First-principles data

- scandium vanadium oxide (ScVO₃) in R3̄, (21̄1̄3) surface plane: r²SCAN surface energy 1.54 J/m^2
- V₆InSn intermetallic in Amm2, (001) surface plane: r²SCAN surface energy 1.61 J/m^2
- LiBO₂ in Pna2₁, (010) surface plane: r²SCAN surface energy 0.79 J/m^2
- gallium titanium nitride (GaTi₃N₂) in P6₃/mmc, (101̄2) surface plane: r²SCAN surface energy 1.96 J/m^2